First-principles data

DFT-HSE06 predicts that orthorhombic indium monosulfide has a calculated band gap of 1.48 eV. When it is measured, the band gap is 2.07 eV (β, orthorhombic, indirect).

r²SCAN+rVV10 predicts that Na<sub>4</sub>InBr<sub>5</sub> (space group I4/mmm) has a density of 3.57 g/cm³, an energy above competing phases of 48 meV/atom and a cohesive energy of 3.00 eV/atom.

DFT-r2SCAN gives Ac<sub>2</sub>Pd<sub>5</sub>Ag (space group I4/mmm) a resistivity at 300 K of a square wire 8 nm wide in r2SCAN of 28.7 μΩ cm.

Boltzmann equation in PET-MAD, on a structure that the potential relaxed and DFT didn't predicts that CaZn<sub>2</sub>As<sub>2</sub> (space group P-3m1) (temperature: 300, grain: 50) has a mean lattice thermal conductivity at 300 K by the Boltzmann equation in a learned potential of 4.25 W/(m K), a lattice thermal conductivity in its best direction at 300 K by the Boltzmann equation in a learned potential of 4.81 W/(m K), a lattice thermal conductivity in its worst direction at 300 K by the Boltzmann equation in a learned potential of 3.12 W/(m K), a ratio of the best direction's lattice thermal conductivity to the worst's at 300 K by the Boltzmann equation in a learned potential of 1.54, a mean lattice thermal conductivity with one isotope of each element at 300 K by the Boltzmann equation in a learned potential of 4.29 W/(m K) and a mean width of the phonons, as a share of their frequency, at 300 K by the Boltzmann equation in a learned potential of 2.4 %.